Computed values

When Sb4O7 (P-1) is calculated with DFT-HSE06, the Debye temperature from elastic constants is 332.6 K.

When Ba2CdO3 (P-3m1) is calculated with DFT (LDA), the Debye temperature from elastic constants is 256.8 K.

When BaNiAs (P-6m2) is calculated with DFT-PBEsol, the Debye temperature from elastic constants is 251.5 K.

We ran DFT-PBEsol on Ti3Ru (Cmcm) and found that its Debye temperature from elastic constants is 404.1 K.

We ran DFT-PBEsol on LiZnBO3 (P-1) and found that its Debye temperature from elastic constants is 447.9 K.

When Cs2S2O5 (P1) is calculated with DFT-PBEsol, the Debye temperature from elastic constants is 148.7 K.

We ran DFT-PBEsol on Ca3S2BrCl (Cm) and found that its Debye temperature from elastic constants is 296.3 K.

We ran BEEF-vdW on Ra2YAsO6 (Fm-3m) and found that its Debye temperature from elastic constants is 428.8 K.

When ZrCu2Ga (Fm-3m) is calculated with DFT-PBEsol, the Debye temperature from elastic constants is 307.4 K.

When Sn3NiN (Cmcm) is calculated with DFT-PBEsol, the Debye temperature from elastic constants is 276.4 K.

We ran DFT-HSE06 on LuZnGa2 (P4/mmm) and found that its Debye temperature from elastic constants is 322.9 K.

When Ti2RuAl5 (Cmmm) is calculated with DFT-PBEsol, the Debye temperature from elastic constants is 547.5 K.

We ran DFT-PBEsol on MoRh2Cu (I4/mmm) and found that its Debye temperature from elastic constants is 439.0 K.

We ran SevenNet-l3i5 (machine-learned potential) on ScLu2TaO7 (Cmcm) and found that its Debye temperature from elastic constants is 453.8 K.

We ran DFT-r2SCAN on HfPdGe (Pnma) and found that its Debye temperature from elastic constants is 345.9 K.

We ran PET-MAD-S 1.6 (machine-learned potential) on Hg4S3Te (Pmn21) and found that its Debye temperature from elastic constants is 146.5 K.

We ran BEEF-vdW on Zr2VMo (Fm-3m) (remark: not the ground state) and found that its Debye temperature from elastic constants is 293.8 K.

We ran DFT (LDA) on KAsS2 (P-3m1) and found that its Debye temperature from elastic constants is 362.4 K.

We ran DFT-PBEsol on Ag4Zn2Ge (Cmmm) and found that its Debye temperature from elastic constants is 246.3 K.

We ran DFT-r2SCAN on CsHSe (R3m) and found that its Debye temperature from elastic constants is 108.6 K.

We ran DFT-PBEsol on BeCd2SeTe2 (P3m1) and found that its Debye temperature from elastic constants is 162.8 K.

When La4S4TeSe (C2/m) is calculated with PET-OMAD-S (machine-learned potential), the Debye temperature from elastic constants is 172.2 K.

We ran PET-OMAD-S (machine-learned potential) on K2Mg2SbP (P4mm) (1/1 superlattice) and found that its Debye temperature from elastic constants is 268.0 K.

We ran DFT-PBEsol on Cu2CdSiO3Se (Cm) and found that its Debye temperature from elastic constants is 306.6 K.